Simulation summary

rock-salt scandium monoantimonide (001) surface (Fm-3m), slab thickness = 8.8 Å by PW91 (remark: doubtful: it includes the strain energy of another functional's geometry) → surface formation energy 0.5 J/m²
rock-salt yttrium monobismuthide (110) surface, slab thickness = 8.8 Å by vdW-DF-cx → surface formation energy 1.2 J/m²
monoclinic lithium metaborate (010) surface (P2<sub>1</sub>/c), slab thickness = 10.9 Å by PBEsol → surface formation energy 0.6 J/m²
tetragonal bismuth oxytelluride (101) surface (I4/mmm), slab thickness = 11.5 Å by MACE-MPA-0 (machine-learned potential) → surface formation energy 0.4 J/m²
Nb2C (P-3m1), (10-10) surface, 5.4 Å film by PBE → surface formation energy 3.0 J/m²
TiTaCN (R3m), (11-20) surface, 9.2 Å film by PBEsol → surface formation energy 3.2 J/m²
HfZrO4 (P21/m), (010) surface, 3.6 Å film by PBE (remark: doubtful: it includes the strain energy of another functional's geometry) → surface formation energy 0.9 J/m²
CdZn3O4 (P3m1), (11-20) surface, 8.4 Å film by PBEsol+D3 (remark: doubtful: it includes the strain energy of another functional's geometry) → surface formation energy 1.3 J/m²
trigonal Al<sub>3</sub>NiPt (11-20) surface (P3m1), slab thickness = 6.2 Å by MACE-MPA-0 (machine-learned potential) → surface formation energy 1.4 J/m²
copper (111) surface, slab thickness = 8.4 Å by PBE → surface formation energy 1.3 J/m²; vs measured: Cu (Fm-3m): mean surface energy = 1.67 J/m² (near melting point)
Zn4S3Te (P3m1), (11-20) surface, 3.9 Å film by r2SCAN (remark: doubtful: it includes the strain energy of another functional's geometry) → surface formation energy 0.3 J/m²
monoclinic Sc<sub>3</sub>Li<sub>2</sub>NaN<sub>3</sub>Cl<sub>3</sub> (010) surface (Cm), slab thickness = 15.0 Å by r2SCAN → surface formation energy 1.1 J/m²
monoclinic KSbSe<sub>2</sub> (001) surface (P2/c), slab thickness = 18.8 Å by PBE → surface formation energy 0.1 J/m²
monoclinic NiRuGeSi (100) surface (P2<sub>1</sub>), slab thickness = 9.4 Å by PET-OMat-S (machine-learned potential) → surface formation energy 1.5 J/m²
CsCl-type rhodium aluminide (110) surface, slab thickness = 10.6 Å by PBE → surface formation energy 1.8 J/m²
1T-palladium ditelluride (10-10) surface, slab thickness = 14.0 Å by r2SCAN+rVV10 (remark: doubtful: it includes the strain energy of another functional's geometry) → surface formation energy 0.6 J/m²
bcc Fe (Im-3m), (110) surface, 9.9 Å film by r2SCAN → surface formation energy 2.5 J/m²; vs measured: Fe (bcc, Im-3m): mean surface energy = 2.1 J/m²
orthorhombic Zn<sub>2</sub>HgSe<sub>3</sub> (100) surface (Imm2), slab thickness = 6.1 Å by PET-OMAD-S (machine-learned potential) → surface formation energy 0.3 J/m²
Pt2Si (I4/mmm), (100) surface, 9.9 Å film by PBEsol (remark: doubtful: it includes the strain energy of another functional's geometry) → surface formation energy 1.8 J/m²
tetragonal Zn<sub>2</sub>Sc (001) surface (I4<sub>1</sub>/amd), slab thickness = 17.7 Å by PBE → surface formation energy 0.9 J/m²
cristobalite-type germanium oxide (001) surface (P4<sub>1</sub>2<sub>1</sub>2), slab thickness = 7.2 Å by vdW-DF (remark: doubtful: it includes the strain energy of another functional's geometry) → surface formation energy 1.4 J/m²
GeSc2SeTe3 (Imm2), (100) surface, 5.7 Å film by PW91 (remark: doubtful: it includes the strain energy of another functional's geometry) → surface formation energy 0.1 J/m²
CoNiGeSi (P21), (100) surface, 9.0 Å film by r2SCAN (remark: doubtful: it includes the strain energy of another functional's geometry) → surface formation energy 1.0 J/m²
rhombohedral Pb<sub>5</sub>S<sub>3</sub>Te<sub>2</sub> (11-20) surface (R-3m), slab thickness = 4.3 Å by LDA (remark: doubtful: it includes the strain energy of another functional's geometry) → surface formation energy 0.4 J/m²
tetragonal Cu<sub>2</sub>AgNi (110) surface (P4mm), slab thickness = 7.6 Å by EAM (force field) → surface formation energy 1.3 J/m²
orthorhombic RuTiO<sub>4</sub> (100) surface (Cmmm), slab thickness = 12.9 Å by WC (remark: doubtful: it includes the strain energy of another functional's geometry) → surface formation energy 1.1 J/m²
hexagonal NiSe (P63/mmc), (10-10) surface, 6.3 Å film by LDA (remark: doubtful: it includes the strain energy of another functional's geometry) → surface formation energy 0.9 J/m²
GaAlAsSb (R3m), (11-20) surface, 6.3 Å film by LDA → surface formation energy 0.8 J/m²
rhombohedral RbCsH<sub>2</sub> (11-20) surface (R-3m), slab thickness = 4.3 Å by MACE-MPA-0 (machine-learned potential) → surface formation energy 0.3 J/m²
orthorhombic NiFeB<sub>2</sub> (010) surface (Amm2), slab thickness = 7.3 Å by MACE-MPA-0 (machine-learned potential) → surface formation energy 2.7 J/m²
alpha-quartz silicon(IV) oxide (0001) surface (P3<sub>2</sub>21), slab thickness = 9.1 Å by PBE+D3 (remark: doubtful: it includes the strain energy of another functional's geometry) → surface formation energy 2.3 J/m²; vs measured: SiO2 (quartz, P3121): mean surface energy = 0.78 J/m² (powder)
B2 YMg (110) surface (Pm-3m), slab thickness = 8.1 Å by LDA → surface formation energy 1.1 J/m²